First-principles data

We ran r²SCAN ΔSCF on r²SCAN+rVV10 geometries on a surface Mg atom (bonded to 5 O, and to Cl of the adsorbate; level with the adsorbate-free surface's top heavy atom; one of 2 alike) beside intact adsorbed AlCl3 on bare MgO (100) substrate (coverage 0.71 per nm²) (remark: its lab check passed, but had no case like this; its calibration, in a metal, may not carry over) and found that its core-level Mg 2p3/2 binding energy (from the vacuum level of the adsorbate-free surface, calibrated to one measured line) is 53.92 eV.